amorphous ternary oxide containing indium and zinc in a mole ratio of 1 to 1, Zn atom (neighbours O at 1.91, 1.95 and 1.99 Å; H at 1.64 Å; nearest metal Zn at 2.62 Å; 1.64 Å from the defect) at interstitial H (charge -1; as H on metal; nearest metals Zn at 1.6 Å, Zn at 1.7 Å, In at 3.3 Å, Zn at 3.5 Å and In at 3.6 Å); LAK on r²SCAN geometries (remark: such values missed their lab check; a learned potential made the glass; usually not the lowest form at this charge); quadrupole coupling C_Q of ⁶⁷Zn: 13.5 MHz; field-gradient asymmetry η: 0.67
amorphous Ga-Zn oxide (Ga:Zn = 2:1), Zn atom (bonded to 4 O; 2.88 Å from the defect) at an O vacancy (charge +2; the missing O was bonded to 3 Ga; nearest metals Ga at 2.3 Å, Ga at 2.4 Å, Ga at 2.7 Å, Zn at 2.9 Å and Ga at 3.1 Å); HSE06 on r²SCAN geometries (remark: such values missed their lab check; a learned potential made the glass; includes a lasting rearrangement of the glass); quadrupole coupling C_Q of ⁶⁷Zn: 16.3 MHz
amorphous ternary oxide containing indium and zinc in a mole ratio of 1 to 5, Zn atom (bonded to 4 O; 3.18 Å from the defect) at an O vacancy holding one H (charge +1; as H on metal; the missing O was bonded to 2 In and 2 Zn; nearest metals Zn at 2.0 Å, Zn at 2.0 Å, In at 2.2 Å, In at 2.9 Å and Zn at 3.2 Å); r2SCAN (remark: such values missed their lab check; a learned potential made the glass); quadrupole coupling C_Q of ⁶⁷Zn: 15.9 MHz; field-gradient asymmetry η: 0.11
amorphous 1:3:2 indium-gallium-zinc oxide, Zn atom (bonded to 4 O; 3.11 Å from the defect) at an O vacancy with one H 3.9 Å away (charge -1; as H on metal; the missing O was bonded to 2 Ga and 1 Zn; the metals nearest to the vacant site are Zn at 1.2 Å, Ga at 1.8 Å, Ga at 2.2 Å, Zn at 3.1 Å and Zn at 3.6 Å); r2SCAN (remark: such values missed their lab check; a learned potential made the glass; metals trap two of the electrons, and in HSE06 such forms are almost never as stable as charge +1; includes a lasting rearrangement of the glass); quadrupole coupling C_Q of ⁶⁷Zn: 27.8 MHz; field-gradient asymmetry η: 0.86
amorphous ternary oxide containing indium and zinc in a mole ratio of 1 to 3, Zn atom (bonded to 4 O at 1.93 to 2.07 Å), defect-free quenched configuration #5; r2SCAN (remark: such values missed their lab check; a learned potential made the glass); quadrupole coupling C_Q of ⁶⁷Zn: 21.0 MHz; field-gradient asymmetry η: 0.80
amorphous Ga-Zn oxide (Ga:Zn = 1:2), Zn atom (bonded to 4 O; 3.56 Å from the defect) at interstitial H (charge +1; as a hydroxyl; nearest metals Zn at 2.2 Å, Ga at 2.5 Å, Zn at 2.5 Å, Zn at 2.9 Å and Ga at 3.0 Å); r2SCAN (remark: such values missed their lab check; a learned potential made the glass; the sign means little, as η is near 1); quadrupole coupling C_Q of ⁶⁷Zn: -19.5 MHz; field-gradient asymmetry η: 0.95
amorphous ternary oxide containing gallium and zinc in a mole ratio of 1 to 1, Zn atom (bonded to 4 O; 3.63 Å from the defect) at interstitial H (charge -1; as H on metal; nearest metals Zn at 1.7 Å, Ga at 1.8 Å, Zn at 3.1 Å, Zn at 3.2 Å and Ga at 3.2 Å); LAK on r²SCAN geometries (remark: such values missed their lab check; a learned potential made the glass; usually not the lowest form at this charge; the sign means little, as η is near 1); quadrupole coupling C_Q of ⁶⁷Zn: 30.1 MHz
amorphous 5:1:6 indium-gallium-zinc oxide, Zn atom (bonded to 4 O; 3.50 Å from the defect) at an O vacancy with one H 2.5 Å away (charge -1; as H on metal; the missing O was bonded to 2 In and 2 Zn; the metals nearest to the vacant site are In at 1.6 Å, In at 1.9 Å, In at 2.5 Å, Zn at 2.5 Å and Zn at 2.8 Å); LAK on r²SCAN geometries (remark: such values missed their lab check; a learned potential made the glass; it may ionize in a larger cell; metals trap two of the electrons, and in HSE06 such forms are almost never as stable as charge +1; includes a lasting rearrangement of the glass; the sign means little, as η is near 1); quadrupole coupling C_Q of ⁶⁷Zn: 10.7 MHz
amorphous ternary oxide containing gallium and zinc in a mole ratio of 1 to 5, Zn atom (bonded to 4 O; 3.20 Å from the defect) at interstitial H (charge -1; as H on metal; nearest metals Zn at 1.7 Å, Zn at 1.8 Å, Zn at 2.9 Å, Zn at 3.0 Å and Ga at 3.1 Å); LAK on r²SCAN geometries (remark: such values missed their lab check; a learned potential made the glass; usually not the lowest form at this charge); quadrupole coupling C_Q of ⁶⁷Zn: -27.4 MHz
amorphous ternary oxide containing indium and zinc in a mole ratio of 2 to 1, Zn atom (bonded to 4 O; 3.73 Å from the defect) at an O vacancy holding two H (charge 0; as two H on metals; the missing O was bonded to 4 In; nearest metals In at 2.1 Å, In at 2.3 Å, In at 2.4 Å, In at 2.8 Å and Zn at 3.7 Å); LAK on r²SCAN geometries (remark: such values missed their lab check; a learned potential made the glass); quadrupole coupling C_Q of ⁶⁷Zn: 26.2 MHz
amorphous In-Zn oxide (In:Zn = 1:2), Zn atom (neighbours O at 1.89, 1.96, 1.99 and 2.00 Å; nearest metal Zn at 2.92 Å; 2.22 Å from the defect) at an O vacancy (charge +2; the missing O was bonded to 2 In and 2 Zn; nearest metals Zn at 2.2 Å, In at 2.5 Å, In at 2.6 Å, Zn at 2.7 Å and Zn at 3.1 Å); r2SCAN (remark: such values missed their lab check; a learned potential made the glass); quadrupole coupling C_Q of ⁶⁷Zn: 22.2 MHz; field-gradient asymmetry η: 0.57
amorphous 2:1:3 indium-gallium-zinc oxide, Zn atom (bonded to 4 O and 1 H; to 4 O without the defect; 1.86 Å from the defect) at interstitial H (charge -1; as H on metal; nearest metals Zn at 1.7 Å, Zn at 1.8 Å, Zn at 1.9 Å, Ga at 3.5 Å and In at 3.5 Å); LAK on r²SCAN geometries (remark: such values missed their lab check; a learned potential made the glass; usually not the lowest form at this charge; includes a lasting rearrangement of the glass); quadrupole coupling C_Q of ⁶⁷Zn: 23.1 MHz
amorphous 10:1:1 indium-gallium-zinc oxide, Zn atom (bonded to 4 O; to 5 O without the defect; 3.32 Å from the defect) at an O vacancy holding one H (charge +1; as H on metal; the missing O was bonded to 3 In and 1 Zn; nearest metals In at 2.2 Å, In at 2.3 Å, Zn at 2.7 Å, In at 2.7 Å and Zn at 3.6 Å); HSE06 on r²SCAN geometries (remark: such values missed their lab check; a learned potential made the glass; the sign means little, as η is near 1); quadrupole coupling C_Q of ⁶⁷Zn: 21.3 MHz
amorphous 1:1:4 indium-gallium-zinc oxide, Zn atom (bonded to 4 O at 1.92 to 2.05 Å) (the lower in coupling of 2 such), defect-free quenched configuration #5; r2SCAN (remark: such values missed their lab check; a learned potential made the glass); quadrupole coupling C_Q of ⁶⁷Zn: -16.6 MHz; field-gradient asymmetry η: 0.59
amorphous 1:3:6 indium-gallium-zinc oxide, Zn atom (bonded to 3 O and 1 H; to 4 O without the defect; 1.74 Å from the defect) at an O vacancy holding two H (charge 0; as two H on metals; the missing O was bonded to 4 Zn; nearest metals Zn at 1.8 Å, Zn at 2.1 Å, Zn at 2.4 Å, Zn at 2.8 Å and Ga at 3.4 Å); HSE06 on r²SCAN geometries (remark: such values missed their lab check; a learned potential made the glass); quadrupole coupling C_Q of ⁶⁷Zn: 25.3 MHz
amorphous InGaZnO4 of low density (5.24 g/cm³), Zn atom (bonded to 3 O and 1 H; to 4 O without the defect; 1.82 Å from the defect) at an O vacancy holding two H (charge 0; as two H on metals; the missing O was bonded to 1 In, 1 Ga and 1 Zn; nearest metals Ga at 1.7 Å, Zn at 2.0 Å, In at 2.6 Å, Zn at 3.0 Å and In at 3.6 Å); HSE06 on r²SCAN geometries (remark: such values missed their lab check; a learned potential made the glass; includes a lasting rearrangement of the glass); quadrupole coupling C_Q of ⁶⁷Zn: 29.0 MHz